With PBE0-D3(BJ)//ωB97X-D3(BJ), we obtain for the gas-phase ion-pair formation e⁻ + Cu(MeCp)2 → Cu(MeCp)⁺ + MeCp⁻ + e⁻ (remark: not checked against measurements) a thermochemical threshold energy at 0 K of 7.78 eV.
Calculations on Rh_i in sapphire (aluminum oxide) (charge +1, spin 1, about S6 symmetry, nucleus: Rh with 6 O at 2.15 Å and 2 Al at 2.24 Å, part of the defect and with the most spin) with DD-PBE0 on HSE06 geometries yield a net spin on the atom (in its Voronoi cell) of 1.536 electrons.